At the PBEsol ΔSCF on r2SCAN+rVV10 geometries level, a surface Ti atom (bonded to 7 Si, and to Cl and Al of the adsorbate; level with the adsorbate-free surface's top heavy atom) beside intact adsorbed AlCl3 on pristine C54 TiSi₂(001) (adsorbed at an areal density of 0.64/nm²) (remark: its lab check passed, but had no case like this; the thin slab distorts; the surface is metastable, as it has a lower form; at best metastable, as a reacted form is lower; a bond of the surface opens) shows a ΔEB(Ti 2p3/2) relative to the substrate line of 0.59 eV.